Computed values

- Ca3Pt8Ge (R3m): r2SCAN meta-GGA Pt–Ge nearest-neighbor distance 2.53 Å, minimum Pt–Pt interatomic distance 2.66 Å, Ca–Pt nearest-neighbor distance 2.98 Å
- Sr2Zn3Al5 (P-4m2): r2SCAN meta-GGA B0 59 GPa
- BaAgF4 (C2/c): r2SCAN shifted to the HSE06 gap absorption threshold for vertical transitions at α = 1 μm⁻¹ 3.72 eV, calculated absorption onset energy minus bandgap 0.89 eV, absorption threshold for vertical transitions at α = 10 μm⁻¹ 3.80 eV, direct absorption coefficient at 589 nm 0.00 per μm, photovoltaic efficiency limit of a 0.5 μm film from direct optical transitions 0.3 %
- Ba2Zn3AlSn4 (P-4m2): r2SCAN meta-GGA number of electrons in occupied 5s states per Sn atom 1.6, normalized first moment of the occupied Sn 5s projected density of states about EF -7.53 eV, number of electrons in occupied 5p states per Sn atom 3.6, normalized first moment of the occupied Sn 5p projected density of states about EF -2.76 eV
- BaY2O4 (Cmcm): r2SCAN + spin-orbit coupling spin-splitting energy ΔE (VB) 0.00 meV, valence-band spin-splitting coefficient α 0.00 eV Å, conduction-band spin splitting 0.00 meV, k-linear conduction-band spin-splitting coefficient 0.00 eV Å
- SrCdBiF (P4/nmm): r2SCAN+rVV10 shifted to the HSE06 gap calculated absorption onset energy minus bandgap 0.06 eV, absorption threshold for vertical transitions at α = 10 μm⁻¹ 2.12 eV, direct absorption coefficient at 589 nm 9.3 per μm, photovoltaic efficiency limit of a 0.5 μm film from direct optical transitions 29.1 %
- Sc2CuAg3 (P4mm): r2SCAN meta-GGA Sc–Ag nearest-neighbor distance 2.76 Å, Sc–Cu nearest-neighbor distance 2.81 Å, Cu–Ag nearest-neighbor distance 2.82 Å, minimum Ag–Ag interatomic distance 2.88 Å
- Zr3NbZn4 (P4/mmm): r2SCAN meta-GGA V/N 17.8 Å³/atom
- BiRhSbO6 (P-31c): r2SCAN meta-GGA Curie transition temperature 85 K, TMF 109 K, Curie–Weiss temperature 109 K, total magnon bandwidth W_mag 84 meV
- SrRu2Ge2B (P4/mmm): r2SCAN meta-GGA Fermi-level density of states 0.35 per eV per atom
- PrPd2As2 (I4/mmm): r2SCAN meta-GGA avg. Bader vol. (Pr) 20.7 Å³, avg. Bader vol. (Pd) 18.2 Å³, avg. Bader vol. (As) 19.6 Å³
- Sc3IrGe3 (Cmcm): r2SCAN meta-GGA (ρλ)_max (worst transport axis) 26.0 ×10⁻¹⁶ Ω m²
- AcAu3Sc4O12 (Im-3): r2SCAN meta-GGA E_f -2.50 eV per atom
- BaSi3 (P6_3/mmc): r2SCAN meta-GGA Fermi-level density of states 0.34 per eV per atom
- Y2FeRhAl4 (Amm2): r2SCAN meta-GGA E_f -0.60 eV per atom
- ScHf7 (Immm): r2SCAN meta-GGA width of the photon-energy range with hyperbolic dispersion 0.00 eV, mean ε2 over 800–2500 nm (interband only, no Drude term) 46
- KScSiSe4 (P2_1/m): r2SCAN+rVV10 CBM effective mass 1.30 m₀
- MgGe4V2O12 (P1): r2SCAN+U C45 -15.4 GPa, C46 -22.7 GPa, C56 -8.6 GPa
- Gd10C4Cl17 (P-1): HSE06 hybrid DFT calculated minimum direct band gap 1.40 eV
- Zr5Ga2Bi (I4/mcm): r2SCAN meta-GGA shear elastic modulus 62.0 GPa, Young modulus 157 GPa, Poisson ratio (ν) 0.27, mass density 7.85 g/cm³, bulk modulus 113 GPa, universal anisotropy index (5G_V/GR + KV/KR − 6) 0.05
- MgFeO(PO4) (Cc): r2SCAN+U hole effective mass along c 0.88 m₀, effective mass of holes normal to the (100) plane 33 m₀
- Sc5Fe2Au (I4/mcm): r2SCAN meta-GGA net spin moment 0.20 μB per atom
- SrTe3 (P-42_1m): r2SCAN+rVV10 shear elastic modulus 20.3 GPa, Young modulus 50.5 GPa, Poisson ratio (ν) 0.25, mass density 5.96 g/cm³, bulk modulus 33.1 GPa, universal anisotropy index (5G_V/GR + KV/KR − 6) 0.78
- TaFe4Ru (F-43m): r2SCAN meta-GGA ε2^inter(0.5 eV) 61, ε2^inter(0.75 eV) 62, ε2^inter(1 eV) 38, ε2^inter(1.25 eV) 32, ε2^inter(1.5 eV) 36, ε2^inter(2 eV) 31